Compound, Space group, Method, Result
Pt5PdP, "P4/mmm, tetragonal", DFT-r2SCAN, palladium 4d occupation number per atom 9.3; occupied Pd 4d band centre relative to EF -2.80 eV; platinum 5d occupation number per atom 8.9; occupied Pt 5d band centre relative to EF -3.44 eV; phosphorus 3p occupation number per atom 3.3; occupied P 3p band centre relative to EF -6.81 eV
Y4PdAl, F-43m, DFT-r2SCAN, yttrium 4d occupation number per atom 2.0; occupied Y 4d band centre relative to EF -1.51 eV; palladium 4d occupation number per atom 9.2; occupied Pd 4d band centre relative to EF -3.81 eV; aluminum 3p occupation number per atom 2.4; occupied Al 3p band centre relative to EF -2.14 eV
In3AgZr4, "I4/mmm, tetragonal", DFT-r2SCAN, indium 5p occupation number per atom 2.4; occupied In 5p band centre relative to EF -2.62 eV
CsRbMoSe4, P21/m, r2SCAN+rVV10, cesium 5p occupation number per atom 6.0; centre of gravity of the occupied Cs 5p states with respect to the top of the valence band -7.78 eV; rubidium 4p occupation number per atom 6.0; centre of gravity of the occupied Rb 4p states with respect to the top of the valence band -10.25 eV; molybdenum 4d occupation number per atom 5.0; selenium 4p occupation number per atom 4.6
Ga3SrBa, "Cmcm, orthorhombic", DFT-r2SCAN, barium 5p occupation number per atom 5.9; occupied Ba 5p band centre relative to EF -14.04 eV; gallium 4s occupation number per atom 1.2; occupied Ga 4s band centre relative to EF -6.15 eV; gallium 4p occupation number per atom 2.7; occupied Ga 4p band centre relative to EF -1.90 eV
MnAl2Sb2P6O24, "R-3, rhombohedral", r2SCAN+U, antimony 5p occupation number per atom 1.1; centre of gravity of the occupied Sb 5p states with respect to the top of the valence band -7.11 eV; phosphorus 3p occupation number per atom 1.1; centre of gravity of the occupied P 3p states with respect to the top of the valence band -5.52 eV; oxygen 2p occupation number per atom 5.1; centre of gravity of the occupied O 2p states with respect to the top of the valence band -3.17 eV
U2CeTl2Se6, "C2/m, monoclinic", r2SCAN+rVV10, uranium 6d occupation number per atom 2.2; uranium 5f occupation number per atom 3.0; occupied U 5f band centre relative to EF -0.76 eV; selenium 4p occupation number per atom 4.5; occupied Se 4p band centre relative to EF -3.03 eV
InZnAgZr, "Pmmm, orthorhombic", DFT-r2SCAN, zirconium 4d occupation number per atom 3.4; occupied Zr 4d band centre relative to EF -1.53 eV; silver 4d occupation number per atom 9.7; occupied Ag 4d band centre relative to EF -4.92 eV; zinc 3d occupation number per atom 10; occupied Zn 3d band centre relative to EF -7.07 eV
Zn5Rh6Ta, "Cmmm, orthorhombic", DFT-r2SCAN, tantalum 5d occupation number per atom 3.8; occupied Ta 5d band centre relative to EF -3.60 eV; rhodium 4d occupation number per atom 8.6; occupied Rh 4d band centre relative to EF -2.45 eV; zinc 3d occupation number per atom 10; occupied Zn 3d band centre relative to EF -6.97 eV
Sn7TeBr12, R-3, r2SCAN+rVV10, tin 5s occupation number per atom 1.9; centre of gravity of the occupied Sn 5s states with respect to the top of the valence band -5.44 eV; tin 5p occupation number per atom 1.5; tellurium 5s occupation number per atom 1.7; centre of gravity of the occupied Te 5s states with respect to the top of the valence band -10.97 eV; tellurium 5p occupation number per atom 4.4
SnAu2BaS4, "C2221, orthorhombic", r2SCAN+rVV10, barium 5p occupation number per atom 6.0; centre of gravity of the occupied Ba 5p states with respect to the top of the valence band -12.99 eV; gold 5d occupation number per atom 9.6; centre of gravity of the occupied Au 5d states with respect to the top of the valence band -3.55 eV; tin 5s occupation number per atom 1.2; centre of gravity of the occupied Sn 5s states with respect to the top of the valence band -8.86 eV
C4H8Cl2NpO3, C2/c, r2SCAN+rVV10, neptunium 6d occupation number per atom 1.7; centre of gravity of the occupied Np 6d states with respect to the top of the valence band -3.53 eV; neptunium 5f occupation number per atom 3.8; centre of gravity of the occupied Np 5f states with respect to the top of the valence band -1.83 eV; hydrogen 1s occupation number per atom 0.7; centre of gravity of the occupied H 1s states with respect to the top of the valence band -4.56 eV